With DFT (PBEsol), we obtain for PbScO2F (space group P21/m) a bulk modulus of 45 GPa. With LDA+U, we obtain for rhombohedral Ba2CuO2F (space group R-3m, no. 166) a bulk modulus of 57 GPa. Calculations on monoclinic CsTlLi2Sn2S4 (space group Cm, no. 8) with DFT (PBEsol) yield a bulk modulus of 16 GPa. Calculations on cubic Pt6SnSb (space group Fm-3m, no. 225) with PET-OMat-S (machine-learned potential) yield a bulk modulus of 182 GPa. Calculations on tetragonal AuNi2Zn (space group I-4m2, no. 119) with DFT (PBEsol) yield a bulk modulus of 186 GPa. With DFT (PBEsol), we obtain for MgScPtRh (space group F-43m) a bulk modulus of 145 GPa. Calculations on cubic ordered Y3Sn0.5Si0.5C (space group Fm-3m, no. 225) with MACE-MPA-0 (machine-learned potential) yield a bulk modulus of 85 GPa. Calculations on cubic Rb2PdCuCl6 (space group Fm-3m, no. 225) with DFT (PBEsol) yield a bulk modulus of 47 GPa. Calculations on tetragonal NbNi4 (space group I4/m, no. 87) with DFT (PBEsol) yield a bulk modulus of 231 GPa. With r2SCAN meta-GGA, we obtain for tetragonal CuIn3As2Se2 (space group P-4m2, no. 115) a bulk modulus of 58 GPa. With DFT (PBEsol), we obtain for tetragonal NbMo7 (space group P4/mmm, no. 123) a bulk modulus of 267 GPa. With DFT (PBEsol), we obtain for Mg3ScAg4 (space group P4/mmm) a bulk modulus of 76 GPa.